- intermetallic CaZnSn in P63mc, #186: HSE06 hybrid DFT calculated band gap 0.00 eV
- sodium strontium nitride (NaSr2N) in P-3m1, #164: GGA-PBEsol V/N 30.8 Å^3/atom
- Mg2PbP2 in P63/mmc: r2SCAN meta-GGA density ρ 4.61 g/cm³, formation energy ΔE_cp relative to the most competing phases 80 meV per atom, cohesive energy 3.10 eV atom⁻¹
- strontium calcium titanium oxide (SrCaTi2O6) in Ama2, #40, spin-restricted: r²SCAN+rVV10 V/N 11.5 Å^3/atom